DFT results

formula  space group  case  method  work function [eV]
ThAg₂  P6/mmm  (10-11) surface  GGA-PBE  3.6